DFT results

PaOs3B(10-11) surface [P63/mmc, #194] by r2SCAN => surface energy σ 2.52 J m-2
Nd2TiVO6(101) surface [C2/c, #15] by r2SCAN (remark: perhaps lowered by a distortion) => surface energy σ 1.28 J m-2
La3GdO(100) surface [Pm-3m, #221] by r2SCAN+rVV10 => surface energy σ 0.97 J m-2
Co7Zn(331) surface [Fm-3m, #225] by r2SCAN => surface energy σ 2.40 J m-2